According to HSE06, the (010) facet of ordered In0.8Ga0.2As0.8Sb0.2 in Cm (6.5 Å film) has a valence band maximum below the vacuum level of 5.2 eV.
At the SevenNet-l3i5 (machine-learned potential) level, a neutral Vac_P center in BSiPN4 in R3 (49-atom cell, from the pure elements) shows a defect formation energy of 6.9 eV.
According to MACE-MPA-0 (machine-learned potential), ordered Ga0.4Al0.6P0.2Sb0.4As0.4 in C2 has a formation enthalpy of -0.3 eV atom⁻¹.
At the r²SCAN+rVV10 level, an ultrathin sheet of ScSbSeTe2 shows a CBM depth below vacuum of 4.2 eV.
According to r²SCAN+D3(BJ), LiH4AsCO3 in P21/c has an electron effective mass m* of 0.55 m_0.
According to r²SCAN+D3(BJ), a neutral He interstitial in VBr2 in P-3m1 (27-atom cell, V-rich) (remark: not the ground state) has a defect formation energy of 0.4 eV.
According to PBEsol, FeCo2Ni2 in R-3m has a wavenumber of the lowest-lying optical phonon at the Brillouin zone centre (negative if imaginary) of 93.75 cm-1.
According to r²SCAN+D3(BJ), an ultrathin sheet of ordered BiSbS1.5Te1.5 in Pm (1 layer) has a CBM depth below vacuum of 4.5 eV.